{"formula": "Mg2ZrSiO6", "sg": "R3", "xc": "hybrid DFT (HSE06)", "theoretical energy band gap [eV]": 6.38}
{"formula": "MnFe6Pt", "sg": "P4/mmm", "xc": "r2SCAN+rVV10", "theoretical energy band gap [eV]": 0.00}